First-principles data

Crystal & Functional & Result \\
\hline
MgMoN2(10-12)/orthorhombic perovskite BaTiO3(100) heterojunction & r2SCAN+rVV10 with HSE06 band edges & band offset VBM(MgMoN2) − VBM(BaTiO3) 3.12 eV; band offset CBM(MgMoN2) − CBM(BaTiO3) 0.88 eV \\
F-43m GaP(100) on P4/nmm SnO(001) & r2SCAN+rVV10 with HSE06 band edges & band offset VBM(GaP) − VBM(SnO) 0.15 eV; band offset CBM(GaP) − CBM(SnO) 2.12 eV \\